Computed values

crystal; space group; case; functional; remark; net magnetic moment [μB per atom]
Np2Pd2In; P4/mbm; -; MS-B86bl; not the ground state; 1.53
Fe₅Sn; Cmmm, orthorhombic; on the lattice of Fe5Ge; PBEsol; doubtful: it relaxed to a cell whose proportions differ from the given one's by over 8%; 1.45
calcium ferrite-type NaO₄Ti₂; -; -; HSE06; -; 0.14
Cr₅RbS₈; C2/m, monoclinic; +1% biaxial strain in the (001) plane; HSE06; -; 1.07
Co₃Cu₄Nb₃; P3m1, trigonal; -; optPBE-vdW; -; 0.43
Na2CoF6; Fm-3m; -; r2SCAN; -; 0.56
AlCoRu₂; P4/mmm, tetragonal; -; rSCAN; -; 0.70
L12 Co₃Ti; Pm3̄m, cubic; +1.5% uniaxial strain along [111], other dimensions held; LDA; -; 0.01